{"formula": "Ni4Sn3Sb", "sg": "Cm", "xc": "SevenNet-0 (machine-learned potential)", "lowest optical phonon frequency at Γ (imaginary shown as negative) [cm^-1]": 75.14}
{"formula": "Fe3SnCd2", "sg": "P4/mmm", "xc": "DFT (LDA)", "remark": "doubtful: it relaxed to a cell whose proportions differ from the given one's by over 8%", "lowest optical phonon frequency at Γ (imaginary shown as negative) [cm^-1]": 100.2}
{"formula": "Y3ScGeBiS2", "sg": "Pm", "xc": "PET-OMat-S (machine-learned potential)", "lowest optical phonon frequency at Γ (imaginary shown as negative) [cm^-1]": 77.50}
{"formula": "Ca2Ag2Ni7Au", "sg": "Pm", "xc": "MACE-MPA-0 (machine-learned potential)", "lowest optical phonon frequency at Γ (imaginary shown as negative) [cm^-1]": 66.73}
{"formula": "SrWAs3", "sg": "C2/m", "xc": "PET-OMAD-S (machine-learned potential)", "lowest optical phonon frequency at Γ (imaginary shown as negative) [cm^-1]": 59.64}
{"formula": "V2Pt3", "sg": "Cmcm", "xc": "PET-OMat-S (machine-learned potential)", "lowest optical phonon frequency at Γ (imaginary shown as negative) [cm^-1]": 84.34}
{"formula": "Mg2GeO4", "sg": "I-42d", "xc": "rigid-ion Morse (force field)", "lowest optical phonon frequency at Γ (imaginary shown as negative) [cm^-1]": 116.6}
{"formula": "Pb2CN2Cl2", "sg": "C2/m", "xc": "DFT (r2SCAN)", "lowest optical phonon frequency at Γ (imaginary shown as negative) [cm^-1]": 47.36}